OSG (SiCOH) with one methyl group per Si atom (modeled as Si22C22O33H66), reaction Si-CH3 + HCl → Si-Cl + CH4 of one molecule with one Si-CH3 bond, scission of one 1.85 Å bond chosen for its low-energy product, with 2 O and 2 C around the attacked silicon and 3 H and 1 Si around the leaving carbon, whose other bonds lie 110°, 111° and 112° from it | r2SCAN+rVV10 (remark: this method missed its lab check on reaction energies; the glass is a bond-switching model) | ΔE_rxn (vs. free molecule + empty glass, by-product removed to the gas phase, negative = favourable) -1.25 eV
H2_ads → 2 H_ads on Mo(321) (SiCl precoverage = 5.4 nm⁻²), slab cell with a surface area of 1.11 nm² | rev-vdW-DF2 (remark: not checked against measurements; an adsorbed state may be short-lived; it may split as it lands; the layer is metastable) | reaction energy with each species adsorbed separately -0.82 eV
fragmentation of adsorbed SiClOCH3 into CH3O and SiCl adspecies on Si-terminated NbSi2(10-12) | optB88-vdW//rev-vdW-DF2 (remark: not checked against measurements) | reaction energy with each species adsorbed separately -0.52 eV
formation of RuF4* and SiFI3* from RuF5* and SiI3* on the Ru/Si-terminated (110) facet of CsCl-structured RuSi | RPBE//rev-vdW-DF2 (remark: this method puts whole depositions too far uphill) | reaction energy with each species adsorbed separately 0.58 eV
clean W(110) surface, reaction PhCOOH → C7H5O2* + H* (by C-H scission; PhCOOH = benzoic acid), in-plane cell area 1.13 nm² | r2SCAN+rVV10 (remark: not checked against measurements) | reaction energy before product desorption, relative to the separated reactants -4.48 eV
RhCl(ads) → Rh(ads) + Cl(ads) on mixed Al/Rh-terminated RhAl(110) | RPBE//rev-vdW-DF2 (remark: this method puts whole depositions too far uphill) | reaction energy with each species adsorbed separately -0.07 eV
surface reaction SiHI3(ads) → SiHI2(ads) + I(ads) on C49-TiSi2(021) with Si termination (lattice parameters a < c < b) | optB88-vdW//rev-vdW-DF2 (remark: not checked against measurements; the surface itself rearranges) | reaction energy with each species adsorbed separately -1.55 eV
PO* + * → O* + P* on Al/Ni-terminated NiAl(110), with * a surface site | RPBE//rev-vdW-DF2 (remark: not checked against measurements) | reaction energy with each species adsorbed separately -0.71 eV
clean Ru(0001) surface, reaction [S]* + Ru(tmm)(CO)3 → [S]Ru(tmm)(CO)2* + CO (Ru(tmm)(CO)3 = tricarbonyl(trimethylenemethane)ruthenium) at a full inhibitor layer of benzenethiol (bound by PhSH → C6H5* + S* + ½ H2; 1.9 per nm²), in-plane cell area 1.57 nm² | rev-vdW-DF2//r2SCAN+rVV10 (remark: not checked against measurements) | reaction energy before product desorption, relative to the separated reactants 0.19 eV | reaction energy from the separated reactants to the separated products 0.34 eV
amorphous MoO3 with 4.1 OH per nm² (a model of molybdenum's native oxide), reaction [C6H6N]* + Hf(NMe2)4 → NMe2* + [C6H6N]Hf(NMe2)3 (Hf(NMe2)4 = tetrakis(dimethylamido)hafnium) at a full inhibitor layer of aniline (bound by aniline + OH* → C6H6N* + H2O; 2.7 per nm²), 1.46 nm² cell | rev-vdW-DF2//r2SCAN+rVV10 (remark: not checked against measurements; a structure isn't fully relaxed; one patch of a glass that a learned potential made) | reaction energy before product desorption, relative to the separated reactants -0.67 eV
elementary step SiH2Cl* → SiH2* + Cl* on the Si-terminated (011) surface of MnP-type RhSi (axes b < a < c) | RPBE//rev-vdW-DF2 (remark: not checked against measurements) | reaction energy with each species adsorbed separately -0.21 eV
dissociation of adsorbed Ta(C2H5)I4 into Ta(C2H4)I4* and H* on Al-terminated Al3Ta(110) | optB88-vdW//rev-vdW-DF2 (remark: this method puts whole depositions too far uphill) | reaction energy with each species adsorbed separately 0.50 eV
methylated a-SiO2 representing SiOCH, with surface densities of 2.8 nm⁻² for Si-CH3 and 1.4 nm⁻² for OH, reaction MeSH → SMe* + H* (by S-H scission, opening one of the surface's Si-O bonds; MeSH = methanethiol), in-plane cell area 1.45 nm² | HSE06-D3(BJ)//r2SCAN+rVV10 (remark: not checked against measurements; one patch of a glass that a learned potential made; the slab may have a lower form) | reaction energy before product desorption, relative to the separated reactants -0.38 eV
Ti(NH)I2* → TiNI2* + H* on N/Ti-terminated TiN(100) | RPBE//rev-vdW-DF2 (remark: this method puts whole depositions too far uphill) | reaction energy with each species adsorbed separately 0.70 eV
OH-terminated amorphous Ta2O5 (4.7 OH nm⁻²), reaction C4H12NSi* + H2 → C4H13NSi + H* at a full inhibitor layer of bis(dimethylamino)dimethylsilane (bound by SiMe2(NMe2)2 + H* → SiC4H12N* + C2H7N; 3.1 per nm²), in-plane cell area 1.27 nm² | ωB97M-V//r2SCAN+rVV10 (remark: r2SCAN+rVV10 missed its lab check on layers' densities and losses; one patch of a glass that a learned potential made; the slab has a lower form) | reaction energy from the separated reactants to the separated products 1.61 eV
OH-terminated amorphous HfO2 (6.7 OH nm⁻²), reaction [C4H9S]* + HfI4 → I* + [C4H9S]HfI3 at a full inhibitor layer of butanethiol (bound by BuSH + OH* → C4H9S* + H2O; 3.3 per nm²), less one molecule per cell,, in-plane cell area 1.19 nm² | ωB97M-V//r2SCAN+rVV10 (remark: not checked against measurements; in the adsorbed product the ligand only bridges to the surface; one patch of a glass that a learned potential made) | reaction energy before product desorption, relative to the separated reactants -1.79 eV
clean Cu(111) surface, reaction [C4H9S]* + Zr(NMe2)4 → NMe2* + [C4H9S]Zr(NMe2)3* (Zr(NMe2)4 = tetrakis(dimethylamido)zirconium) at a full inhibitor layer of butanethiol (bound by BuSH → C4H9S* + ½ H2; 6.1 per nm²), in-plane cell area 1.48 nm² | r2SCAN+rVV10 (remark: not checked against measurements; a product has no bond to the surface, and might desorb; a surface atom is drawn up, over an unknown barrier) | reaction energy before product desorption, relative to the separated reactants 2.54 eV | reaction energy from the separated reactants to the separated products 4.63 eV
reaction TaH3(Cp)* → TaH2(Cp)* + H* on Si-terminated TaSi2(10-12) | optB88-vdW//rev-vdW-DF2 (remark: this method puts whole depositions too far uphill; the surface itself rearranges) | reaction energy with each species adsorbed separately -0.62 eV
amorphous TiO2 (4.1 OH/nm²) after the reaction O-H* + Ru(PhEt)(Et-chd) → O-Ru(PhEt)(Et-chd·H)*, reaction Ru(PhEt)(Et-chd·H)* + H2 → RuH(PhEt)* + Et-chd·H2, in-plane cell area 1.46 nm² | HSE06-D3(BJ)//r2SCAN+rVV10 (remark: not checked against measurements; one patch of a glass that a learned potential made; the precursor's own reaction is doubtful) | reaction energy before product desorption, relative to the separated reactants -0.36 eV | reaction energy from the separated reactants to the separated products 0.39 eV | net reaction energy with reactants and products at infinite separation and the surface annealed -0.06 eV | reaction energy for desorption of the gaseous product 0.76 eV
MgF2(110) surface, ligand transfer F* + Hacac → acac* + HF, which hands acac to a top Mg atom (originally bonded to 5 F), 1.58 nm² slab cell | r2SCAN+rVV10 (remark: not checked against measurements; the product has a lower form) | reaction energy from the separated reactants to the separated products 0.54 eV | desorption energy of the gaseous reaction product 0.34 eV
splitting of surface-bound HCO into surface-bound CH and one oxygen adatom on the molybdenum/silicon-terminated (110) face of tetragonal MoSi2 | RPBE//rev-vdW-DF2 (remark: not checked against measurements) | reaction energy with each species adsorbed separately -1.32 eV
Si(111) terminated with one H per outermost Si atom, etch step (*Si)SiCl3 → *SiCl + SiCl2(g) (SiCl2 leaving), 1.15 nm² slab cell | ωB97M-V//r2SCAN+rVV10 with a CCSD(T) cluster correction (remark: r2SCAN+rVV10 missed its lab check on desorption) | overall reaction energy to the desorbed products 1.93 eV | desorption energy of the gaseous reaction product 0.26 eV
hydroxylated m-ZrO2(-111) slab carrying 4.5 bridging OH per nm², reaction Hf(MeCp)2Me2 → Hf(MeCp)2Me* + Me* (Hf(MeCp)2Me2 = dimethylbis(methylcyclopentadienyl)hafnium), in-plane cell area 1.33 nm² | optB88-vdW//r2SCAN+rVV10 (remark: not checked against measurements) | reaction energy before product desorption, relative to the separated reactants, with the surface annealed -1.41 eV
CH2C(CH2)OH(a) → CH2C(CH)OH(a) + H(a) on the Ni(111) facet | rev-vdW-DF2 (remark: not checked against measurements) | reaction energy with each species adsorbed separately -0.10 eV
OH-terminated amorphous Al2O3 (7.2 OH nm⁻²), reaction O-H* + MoCl5 → O-MoCl4* + HCl at a full inhibitor layer of pivalic acid (bound by tBuCOOH + OH* → C5H9O2* + H2O; 3.6 per nm²), less one molecule per cell,, in-plane cell area 1.11 nm² | HSE06-D3(BJ)//r2SCAN+rVV10 (remark: not checked against measurements; one patch of a glass that a learned potential made; the slab has a lower form) | reaction energy from the separated reactants to the separated products -0.01 eV
the reaction RhHF5* → RhF5* + H* on Rh(111) | rev-vdW-DF2 (remark: this method puts whole depositions too far uphill) | reaction energy with each species adsorbed separately -0.88 eV
surface reaction Al(CH3CH(CH2)CH3)2(ads) + TiBr4(ads) → Al(CH3CH(CH2)CH3)2Br(ads) + TiBr3(ads) on Al-terminated Al3Ti(110) | RPBE//rev-vdW-DF2 (remark: this method puts whole depositions too far uphill; the program warned about an electronic state) | reaction energy with each species adsorbed separately 0.27 eV
otherwise H-terminated Si(001)-(2×1), reaction CH3* + H* → CH4(g) (recombinative desorption) at neighbouring atoms of two dimers in one row (Ge-CH3 and Ge-H), in-plane supercell area 2.36 nm² | rev-vdW-DF2//r2SCAN+rVV10 (remark: not checked against measurements; a state with two lone dangling bonds may have a lower, spin-polarized form) | reaction energy ΔEr to the isolated products 1.19 eV | surface reaction energy excluding product desorption 1.04 eV | energy cost of desorbing the gaseous product from the surface 0.15 eV
Re(0001) with 1.0 F per nm² on its terrace, etch step *ReF + *F → ReF2(g) (the Re is an adatom, and takes F from the terrace), 1.05 nm² cell | RPBE//r2SCAN+rVV10 (remark: not checked against measurements; the open-shell product is less sure) | overall reaction energy to the desorbed products 4.44 eV | desorption energy of the gaseous reaction product 4.66 eV
reaction Ta(HN(CH3)2)(N(CH3)2)(NH)* → Ta(N(CH3)2)(NH)* + HN(CH3)2* on N-terminated ε-TaN(10-11) | optB88-vdW//rev-vdW-DF2 (remark: this method puts whole depositions too far uphill) | reaction energy with each species adsorbed separately -0.28 eV
surface reaction CH3CH2CH2* → CH3CH2CH* + H* on the Si-terminated PtSi(011) surface (axes b < a < c) | optB88-vdW//rev-vdW-DF2 (remark: not checked against measurements) | reaction energy with each species adsorbed separately 0.79 eV
SiCl2 transfer from adsorbed cyclo[CH(SiCl2)CHCHCHCH] to the Si-terminated IrSi(011) surface (indexed with b < a < c) to leave adsorbed Cp | optB88-vdW//rev-vdW-DF2 (remark: not checked against measurements) | reaction energy with each species adsorbed separately 0.34 eV